Simulation summary

Crystal & Case & Method & Remark & ¹⁷O quadrupole coupling C_Q (eQV_zz/h) [MHz] \\
\hline
a-InGaZnO4 at a low density of 5.24 g/cm³ & O atom (bonded to 1 In, 1 Ga and 1 Zn at 1.82 to 2.17 Å), defect-free, quenched sample 3 & LAK on r2SCAN geometries & such values missed their lab check; a learned potential made the glass & 4.00 \\